Calculated properties

crystal	space group	system	theory	remark	surface energy γ [J/m2]
PtSi(100) slab	Pnma	outer planes as cut: Si/Pt2/Si/Si at depths of 0.0/1.0/2.0/2.8 Å, axes: 5.7 × 3.6 × 6.0 Å	optB88-vdW//rev-vdW-DF2	not checked against measurements	1.50